Calculated properties

At the r2SCAN meta-GGA level, Mg5ZrRh6 (Cmmm) shows an unscreened free-electron (Drude) plasma energy of 5.30 eV, a lowest of the three principal unscreened plasma energies of 5.12 eV, an energy of the lowest plasmon mode of 14.84 eV, a negative of the ratio of the real to the imaginary part of the permittivity at 633 nm of 0.17, a solar absorptance at zero transmittance of 38 % and a daylight transmission at 10 nm thickness of 27 %.